First-principles data

Compound	Symmetry	System	Method	Remark	Result
rhombohedral KCrS2	R3m	neutral S monovacancy (site 2 of 2), 28-atom simulation cell	PBEsol+DMFT	-	largest persistent d-electron local moment in the paramagnet 3.693 μB; maximum equal-time d-shell moment 3.838 μB
tetragonal WFe2Al	P4/mmm	In-on-Al substitution, 1 in every 8 substituted	PBEsol+DMFT	doubtful: the result may owe much to the strain of another method's geometry	largest persistent d-electron local moment in the paramagnet 0.614 μB; maximum equal-time d-shell moment 1.784 μB
orthorhombic NiSnSb	Pmn21	-	PBEsol+DMFT	-	largest persistent d-electron local moment in the paramagnet 0.035 μB; maximum equal-time d-shell moment 0.967 μB; mass enhancement m*/m 1.073
rhombohedral CoNi4	R-3m	neutral Co monovacancy, 35-atom simulation cell	PBEsol+DMFT	-	largest persistent d-electron local moment in the paramagnet 1.130 μB; maximum equal-time d-shell moment 1.718 μB